Compound & Space group & Case & Method & Remark & Result & measured \\
\hline
SrPdSi3 & I4mm & - & DFT-HSE06 & without LO-TO splitting & maximum zone-center phonon frequency (no LO-TO splitting) 366 1/cm & - \\
N2H8AtCl & F-43m, cubic & at a pressure of 3 GPa & HSE06+BSE & - & BSE refractive index at 589 nm 2.005 & - \\
NaMgCuF6 & P312 & - & r²SCAN+SOC & doubtful & effective mass of electrons 5.88 m_0 & - \\
CaMg3Se4 & Cm, monoclinic & -1.2% [010] uniaxial strain & DFT-r2SCAN & without LO-TO splitting & maximum zone-center phonon frequency (no LO-TO splitting) 305 1/cm & - \\
Ta2AuGa & Cmm2, orthorhombic & - & DFT-r2SCAN & - & ρ 15.27 g/cm³; mean nearest-neighbour (NN) spacing 2.791 Å; lattice constant a 3.750 Å; unit cell dimension b 4.286 Å; c-axis lattice parameter 8.504 Å; ⟨d⟩ from the Ga site to its 12 NNs 2.860 Å & - \\
Mg3MoW2Rh6 & Cmmm & - & DFT-HSE06 & - & near-Fermi-level density of states (DOS, window half-width ≈ 0.4 eV) 0.457 states/eV per atom; highest Γ-point phonon frequency of the simulation cell 342.2 1/cm; MgWRh2–MgMoRh2 mixing energy (P4/mmm endmembers as reference) -4.880 meV atom⁻¹ & - \\
Ti6BP2 & P-62m, hexagonal & - & rev-vdW-DF2 & - & formation energy from the elements -1.0 eV atom⁻¹ & - \\
CsKAl2Pb2 & P4mm, tetragonal & - & DFT-PBEsol & - & isotropic shear modulus μ (Hill approximation) 8.52 GPa; aggregate Young's modulus Y (VRH) 21.49 GPa; single-crystal elastic constant C11 37.85 GPa; single-crystal elastic constant C12 15.91 GPa; single-crystal elastic constant C13 9.14 GPa; single-crystal elastic constant C33 13.43 GPa & - \\
Cu2Ga2SeTe3 & C2, monoclinic & - & PET-OMat-S (machine-learned potential) & - & formation energy from the elements -0.3 eV atom⁻¹ & - \\
TiWCoCu & Pmmm, orthorhombic & +1% [001] uniaxial strain & OFR2 & - & near-Fermi-level density of states (DOS, window half-width ≈ 0.2 eV) 0.876 states/eV per atom; mean Fermi velocity ⟨v_F⟩ 3.792 10⁵ m/s; E_strained − E_unstrained 0.503 meV atom⁻¹; uniaxial tensile stress (negative in compression) 1.575 GPa & - \\
CsPdO6Br & P312, trigonal & - & DFT-r2SCAN & doubtful & directionally averaged hole effective mass (harmonic mean) 5.690 m_0 & - \\
VTa5Pt2 & P-4m2, tetragonal & - & DFT-PBEsol & without LO-TO splitting & maximum zone-center phonon frequency (no LO-TO splitting) 271 1/cm & - \\
TiGe2C3 & P63mc & - & DFT-r2SCAN & - & theoretical electronic band gap 1.2 eV & - \\
monocalcium aluminate & P21/m, monoclinic & - & r²SCAN+D3(BJ) & without LO-TO splitting & maximum zone-center phonon frequency (no LO-TO splitting) 768 1/cm & - \\
FrCs5H2F4 & C2/m & - & DFT-HSE06 & - & theoretical electronic band gap 4.1 eV & - \\
germanium diphosphide & Pa-3, cubic & - & DFT-PBEsol & - & electrical resistivity at 300 K 15 μΩ·cm & - \\
CdGaSbTe & R3m, rhombohedral & under biaxial strain of +2.25% in the (0001) plane & SevenNet-0 (machine-learned potential) & - & lowest q = 0 optical phonon frequency ν_opt (minus sign if imaginary) 37.36 1/cm & - \\
FePtAgNi5 & P4/mmm, tetragonal & - & DFT-PBEsol & - & lowest q = 0 optical phonon frequency ν_opt (minus sign if imaginary) 109.7 1/cm & - \\
TiGeSi & P4/mmm, tetragonal & with the lattice vectors of WGeSi & DFT-HSE06 & - & theoretical electronic band gap 0.0 eV & - \\
SiO2 & C2221 & - & DFT-PBEsol & - & theoretical electronic band gap 5.6 eV & SiO2 (quartz, P3121): band gap = 9.0 eV (approximate) \\
Hg3S2Se & R3m, rhombohedral & - & SOGGA11-X & - & volume 28 Å³ per atom & - \\
In2Al3N5 & R-3m & - & DD-PBE0 & - & theoretical electronic band gap 3.5 eV & - \\
LiCaBN2 & I-4m2, tetragonal & - & DFT-HSE06 & - & theoretical direct band gap 3.885 eV & - \\
Ag2HgSiSe4 & Pmn21, orthorhombic & - & DFT-PBEsol & - & volume 25 Å³ per atom & - \\
Nb3MoS8 & R3m, rhombohedral & - & LDA (VWN) & - & near-Fermi-level density of states (DOS, window half-width ≈ 0.4 eV) 0.667 states/eV per atom & - \\
Hf2Ti3Ir & R-3m, rhombohedral & - & HISS & - & near-Fermi-level density of states (DOS, window half-width ≈ 0.2 eV) 0.844 states/eV per atom & - \\
ScTiB4 & P6/mmm, hexagonal & - & DFT-r2SCAN & - & ρ × λ parallel to the c axis 12.33 10⁻¹⁶ Ω m² & - \\
double perovskite cesium silver antimony bromide & Fm-3m, cubic & - & DFT-HSE06 & - & formation energy from the elements -1.2 eV atom⁻¹ & - \\
Ba2La2NaAgS6 & Amm2 & - & EV93 & - & effective mass of electrons 0.86 m_0 & - \\
MgSc2ZrO & P4/mmm, tetragonal & - & DFT-HSE06 & - & near-Fermi-level density of states (DOS, window half-width ≈ 0.4 eV) 0.503 states/eV per atom & - \\
Sn3InO & Pm-3m, cubic & - & r²SCAN+D3(BJ) & - & near-Fermi-level density of states (DOS, window half-width ≈ 0.4 eV) 0.351 states/eV per atom & - \\
In4B2N4AsP & Cm, monoclinic & - & TASK & doubtful: the gap is so narrow that the bands may be inverted & directionally averaged hole effective mass (harmonic mean) 0.112 m_0 & - \\